Simulation summary

crystal; space group; system; method; remark; result
monoclinic HfO2; P21/c; Al on Hf's site next to S on O's site, charge 0, spin 1/2, on the O site with 3 Hf at a mean 2.08 Å, about C1 symmetry, nucleus: Hf with 6 O at 2.04 to 2.24 Å and 1 S at 2.71 Å, 2.71 Å from the atom with the most spin; PBEsol on HSE06 geometries; "this charge is never the stable one; the isotropic part lacks core polarization"; "¹⁷⁷Hf Fermi contact hyperfine interaction 35.2 MHz; axial part (A∥ − A_iso)/2 of the ¹⁷⁷Hf hyperfine tensor 7.36 MHz"
Cu (fcc) sigma-3 (112)[1-10] symmetric tilt grain boundary containing Hf; -; substituting for Cu 2.0 Å from the boundary plane, one solute atom per 0.63 nm²; r2SCAN; this method missed its lab check; impurity segregation energy with respect to the substitutional position in bulk Cu (negative = attractive) 0.07 eV
cubic zinc telluride; -; C replacing Zn, neutral; HSE06; from a small supercell, whose images affect the defect strongly; "radial distance R of the 4 nearest Te atoms from C 2.45 Å; stretching force constant between carbon and each of its 4 nearest tellurium atoms 2.2 eV/Å²"
4H-carborundum; -; Au replacing Si, 4H polytype, charge -3, on the Si site with 4 C at 1.89 to 1.90 Å, atom: Si with 4 C at 1.79 to 1.91 Å, 3.1 Å from the defect; HSE06 ΔSCF on r²SCAN geometries; "such values missed their lab check; the frozen core may make Si's shifts 10 to 20% too large"; "Si 2p binding energy shift with respect to the corresponding site in the pristine bulk -1.46 eV; Si 2p core-level binding energy shift relative to the average over Si sites in the perfect crystal -1.44 eV"